Computed values

[DFT (r2SCAN)] orthorhombic ordered Ba0.75Ca0.25Te (Cmmm), Sb incorporated on the Te sublattice (next to 5 Ba and 1 Ca), 1 out of 16: total spin magnetic moment of the cell = 1 μB